First-principles data

- non-crystalline In–Ga–Zn oxide with [In]:[Ga]:[Zn] = 10:1:1, O atom (of those within 4 Å) whose 1s level changes most at interstitial H (charge -1): DFT-r2SCAN (remark: such values missed their lab check; a learned potential made the glass; some sites aren't minima in HSE06; some sites include a lasting rearrangement of the glass; most sites probably have a lower form) size of the quadrupole coupling C_Q of ¹⁷O (mean over 28 sites) 3.40 MHz, size of the quadrupole coupling C_Q of ¹⁷O (lowest of 28 sites) 0.89 MHz, size of the quadrupole coupling C_Q of ¹⁷O (highest of 28 sites) 5.59 MHz, scatter (1σ) of the size of the quadrupole coupling C_Q of ¹⁷O (over 28 sites) 1.40 MHz, size of the quadrupole coupling C_Q of ¹⁷O (mean over the 10 sites where it's bonded to 3 In) 4.29 MHz, size of the quadrupole coupling C_Q of ¹⁷O (mean over the 6 sites where it's bonded to 3 In and 1 Ga) 2.76 MHz
- amorphous In-Zn oxide (In:Zn = 5:1), O atom (of those within 4 Å) whose 1s level changes most at an O vacancy (charge 0): HSE06 on r2SCAN geometries (remark: such values missed their lab check; a learned potential made the glass; most sites may ionize in a larger cell; some sites aren't minima in HSE06; some sites include a lasting rearrangement of the glass) size of the quadrupole coupling C_Q of ¹⁷O (mean over 21 sites) 3.14 MHz, size of the quadrupole coupling C_Q of ¹⁷O (lowest of 21 sites) 0.60 MHz, size of the quadrupole coupling C_Q of ¹⁷O (highest of 21 sites) 5.80 MHz, scatter (1σ) of the size of the quadrupole coupling C_Q of ¹⁷O (over 21 sites) 1.61 MHz, size of the quadrupole coupling C_Q of ¹⁷O (mean over the 3 sites where it's bonded to 2 In and 2 Zn) 3.06 MHz, size of the quadrupole coupling C_Q of ¹⁷O (mean over the 4 sites where it's bonded to 3 In) 4.80 MHz